{"compound": "monoclinic Br2 Cl1 Rb1", "space_group": "Cm, monoclinic", "system": "(010) slab, 10.2 Å thick film", "method": "hybrid DFT (HSE06)", "computed E_gap [eV]": 3.1}
{"compound": "rhombohedral Ba2 Bi1 I1", "space_group": "R-3m, rhombohedral", "system": "(11-20) slab, 12.6 Å thick film", "method": "HISS", "computed E_gap [eV]": 1.2}
{"compound": "tetragonal Ga4 Sc1 Ti2", "space_group": "I4/mmm, tetragonal", "method": "hybrid DFT (HSE06)", "computed E_gap [eV]": 0.0}
{"compound": "tetragonal As1 Sb2 Sn3", "space_group": "I4/mmm, tetragonal", "system": "(110) slab, 12.0 Å thick film", "method": "DFT (LDA)", "computed E_gap [eV]": 0.0}
{"compound": "cubic Al1 Ir1 Ta1 Tc1", "space_group": "F-43m, cubic", "system": "(110) slab, 8.7 Å thick film", "method": "HSE12s", "computed E_gap [eV]": 0.0}
{"compound": "Y2IrIn", "space_group": "P4/mmm", "system": "(110) surface, 9.7 Å film", "method": "HISS", "computed E_gap [eV]": 0.0}
{"compound": "Hf2Co2Zn", "system": "(010) film, about 10 Å thick (on the ordered crystal's own axes), with Ni for the outermost Co", "method": "hybrid DFT (HSE06)", "computed E_gap [eV]": 0.0}
{"compound": "orthorhombic Ca2 Ir1 Pd1 Zn1", "space_group": "Imm2, orthorhombic", "method": "hybrid DFT (HSE06)", "computed E_gap [eV]": 0.0}
{"compound": "SrCaRu2Pb4O12", "space_group": "P-1", "method": "hybrid DFT (HSE06)", "computed E_gap [eV]": 0.0}
{"compound": "MgHgS2", "space_group": "R-3m", "system": "(11-20) surface, 7.9 Å film", "method": "TASK", "computed E_gap [eV]": 3.3}
{"compound": "tetragonal Mg2 Pd1", "space_group": "I4/mcm, tetragonal", "system": "(101) slab, 4.2 Å thick film", "method": "hybrid DFT (HSE06)", "computed E_gap [eV]": 0.0}
{"compound": "trigonal Hf2 N3 Sc1", "space_group": "P-3m1, trigonal", "system": "(10-10) slab, 11.0 Å thick film", "method": "mBEEF", "computed E_gap [eV]": 0.0}